First-principles data

- amorphous In-Zn mixed oxide with a molar In-to-Zn ratio of 5:1, O atom (bonded to 4 In; 3.39 Å from the defect) at an O vacancy (charge +2; the missing O was bonded to 3 In and 1 Zn; nearest metals Zn at 2.1 Å, In at 2.4 Å, In at 2.5 Å, In at 2.6 Å and In at 3.1 Å): r2SCAN (remark: such values missed their lab check; a learned potential made the glass) NQCC C_Q for ¹⁷O 3.15 MHz, EFG tensor asymmetry 0.21
- In2 on θ-TaN(0001) terminated by a full NH layer in place of the next N, lowest form found, unreacted with the surface: RPBE (remark: the same calculation in r2SCAN+rVV10 missed its lab check; an idealized termination) E$_b$/n relative to isolated adatoms (positive = attractive) -0.13 eV, E_(N−1) + E$_1$ − E$_N$ (adsorbed clusters and isolated adatom) -0.26 eV, E$_b$ = (E$_{slab}$ + n E$_{atom}$ − E$_{cluster}$/slab)/n 1.04 eV